LDA gives Fe2CuAl3 (P4/mmm) (+1.5% uniaxial strain along [110], other dimensions held) a density of states within about 0.2 eV of the Fermi level of 0.830 states/eV per atom, a spin polarisation near the Fermi level of -18.81 % and a largest spin moment on one atom of 0.142 μB.
r2SCAN gives L12 Ni3Co (Pm-3m) (remark: doubtful: the cells may be in different spin or electronic states, so their differences needn't come from the stated change) a density of states within about 0.2 eV of the Fermi level of 1.074 states/eV per atom, a mean Fermi velocity of 2.827 10⁵ m/s, a spin polarisation near the Fermi level of -76.33 % and a largest spin moment on one atom of 1.947 μB. When Ni3Co (Fm-3m) is measured, the ordered moment is 1.9 μB (for Co, neutron diffraction).
r2SCAN-L gives PbGe2Si2 (R3m) (on the lattice of SnGe2Si2) a density of states within about 0.2 eV of the Fermi level of 0.050 states/eV per atom.
r2SCAN predicts that tetragonal Nb2PtNi (P4/mmm) has a density of states within about 0.2 eV of the Fermi level of 0.713 states/eV per atom, a Drude plasma energy (mean over directions) of 6.428 eV, a Drude plasma energy (in the basal plane) of 6.472 eV, a Drude plasma energy (along c) of 6.340 eV, a resistivity times mean free path, ρλ (mean over directions) of 7.817 10⁻¹⁶ Ω m² and a resistivity times mean free path, ρλ (in the basal plane) of 7.701 10⁻¹⁶ Ω m².
r2SCAN+SOC gives rhombohedral PdPtH6 (R-3) ((10-10)-plane biaxial strain: +0.8%) a density of states within about 0.2 eV of the Fermi level of 0.128 states/eV per atom, an energy relative to the unstrained cell of 0.239 meV/atom and a mean in-plane stress, positive in tension of 0.615 GPa.
OFR2 predicts that tetragonal MnFe2Pt (I4/mmm) (remark: not the ground state) has a density of states within about 0.2 eV of the Fermi level of 0.740 states/eV per atom, a mean Fermi velocity of 3.893 10⁵ m/s, a spin polarisation near the Fermi level of -21.93 % and a largest spin moment on one atom of 3.298 μB.
PBEsol gives rhombohedral GeSi3 (R-3) ((0001)-plane biaxial strain: +1%) a density of states within about 0.2 eV of the Fermi level of 0.149 states/eV per atom, an energy relative to the unstrained cell of 2.018 meV/atom and a mean in-plane stress, positive in tension of 1.700 GPa.
PBEsol predicts that Ag3Rh (P63/mmc) (remark: doubtful: the average over energy may be far from the value at the Fermi level itself, and can even change the other way) has a density of states within about 0.2 eV of the Fermi level of 0.839 states/eV per atom.
PBEsol gives tetragonal TiAu4 (I4/m) ((110)-plane biaxial strain: +1.6%) (remark: doubtful: the average over energy may be far from the value at the Fermi level itself, and can even change the other way) a density of states within about 0.2 eV of the Fermi level of 0.712 states/eV per atom.
LDA gives VAl2 (Cmmm) a density of states within about 0.2 eV of the Fermi level of 0.679 states/eV per atom.
r2SCAN predicts that Y2ZrScP2 (Immm) (+1.6% biaxial strain in the (001) plane, other dimensions held) has a density of states within about 0.2 eV of the Fermi level of 1.098 states/eV per atom, an energy relative to the unstrained cell of 6.753 meV/atom and a mean in-plane stress, positive in tension of 3.062 GPa.
r2SCAN-L predicts that monoclinic GaIn3As4 (P2/m) has a density of states within about 0.2 eV of the Fermi level of 0.392 states/eV per atom.
HISS predicts that tetragonal WRh2Cu (I4/mmm) has a density of states within about 0.2 eV of the Fermi level of 0.326 states/eV per atom and a mean Fermi velocity of 7.292 10⁵ m/s.
optB86b-vdW gives RaAu2I6 (I4/mmm) (remark: doubtful: the cell's symmetry or starting geometry may have kept it from a lower structure) a density of states within about 0.2 eV of the Fermi level of 0.410 states/eV per atom.
TM predicts that tetragonal MgRu2Al3 (P4/mmm) has a density of states within about 0.2 eV of the Fermi level of 0.232 states/eV per atom.
LAK gives tetragonal CrPt4 (I4/m) (remark: not the ground state) a density of states within about 0.2 eV of the Fermi level of 1.269 states/eV per atom and a largest spin moment on one atom of 0.283 μB.
HSE06 gives tetragonal Au2HgPbTe4 (I-42m) (cell parameters taken from Au2HgGeTe4) a density of states within about 0.2 eV of the Fermi level of 0.155 states/eV per atom.
HSE06 predicts that orthorhombic NbMoSi2 (Imm2) has a density of states within about 0.2 eV of the Fermi level of 0.421 states/eV per atom and a mean Fermi velocity of 4.207 10⁵ m/s.
WC gives tetragonal NbIr2Ga (I4/mmm) a density of states within about 0.2 eV of the Fermi level of 0.364 states/eV per atom and a mean Fermi velocity of 3.849 10⁵ m/s.
r2SCAN predicts that tetragonal SrTaIr2Al (I-4m2) has a density of states within about 0.2 eV of the Fermi level of 0.675 states/eV per atom, a Drude plasma energy (mean over directions) of 3.345 eV, a Drude plasma energy (in the basal plane) of 3.418 eV, a Drude plasma energy (along c) of 3.193 eV, a resistivity times mean free path, ρλ (mean over directions) of 16.92 10⁻¹⁶ Ω m² and a resistivity times mean free path, ρλ (in the basal plane) of 16.10 10⁻¹⁶ Ω m².
r2SCAN predicts that SrAg4Sb2 (R-3m) has a density of states within about 0.2 eV of the Fermi level of 0.130 states/eV per atom.
r2SCAN gives orthorhombic Ta7Mo (Cmmm) ((010)-plane biaxial strain: -0.8%) a density of states within about 0.2 eV of the Fermi level of 1.139 states/eV per atom, an energy relative to the unstrained cell of 2.043 meV/atom and a mean in-plane stress, positive in tension of -2.285 GPa.
r2SCAN gives tetragonal Ta3In (P4/mmm) (+2.4% strain along the [001] axis, no transverse cell relaxation) a density of states within about 0.2 eV of the Fermi level of 0.526 states/eV per atom, a mean Fermi velocity of 4.024 10⁵ m/s, a Drude plasma energy (mean over directions) of 3.888 eV, a Drude plasma energy (in the basal plane) of 4.352 eV, a Drude plasma energy (along c) of 2.730 eV and a resistivity times mean free path, ρλ (mean over directions) of 16.64 10⁻¹⁶ Ω m².
HSE03+SOC predicts that ScV5 (Cmmm) (on the lattice of ScMo5) has a density of states within about 0.2 eV of the Fermi level of 0.983 states/eV per atom.
LDA (VWN) predicts that rhombohedral LuScAsTe (R3m) has a density of states within about 0.2 eV of the Fermi level of 0.510 states/eV per atom and a mean Fermi velocity of 3.726 10⁵ m/s.
PBEsol predicts that hexagonal Ta3NbN4 (P-6m2) has a density of states within about 0.2 eV of the Fermi level of 0.058 states/eV per atom, a shear modulus (Hill average) of 251.0 GPa, a Young's modulus (Hill average) of 610.2 GPa, an elastic constant C11 of 658.9 GPa, an elastic constant C12 of 215.7 GPa and an elastic constant C13 of 156.8 GPa.
PBEsol gives tetragonal ScPtLi2 (P4/mmm) (under 10 GPa) a density of states within about 0.2 eV of the Fermi level of 0.545 states/eV per atom and a mean Fermi velocity of 4.375 10⁵ m/s.
HSE06 gives NbTa2 (Fd-3m) (on the lattice of ZrTa2) a density of states within about 0.2 eV of the Fermi level of 1.378 states/eV per atom.
AM05 predicts that tetragonal Zr3RhNi2 (P4/mmm) has a density of states within about 0.2 eV of the Fermi level of 1.107 states/eV per atom.
PBEsol predicts that trigonal Zr3C2 (P-3m1) has a density of states within about 0.2 eV of the Fermi level of 0.478 states/eV per atom, a shear modulus (Hill average) of 64.20 GPa, a Young's modulus (Hill average) of 168.6 GPa, an elastic constant C11 of 329.0 GPa, an elastic constant C12 of 97.30 GPa and an elastic constant C13 of 70.03 GPa.
HSE03 gives trigonal V3TiC2Ge2 (P3m1) (remark: doubtful) a density of states within about 0.2 eV of the Fermi level of 0.404 states/eV per atom.
SCAN predicts that hexagonal CSi3 (P-6m2) has a density of states within about 0.2 eV of the Fermi level of 0.130 states/eV per atom.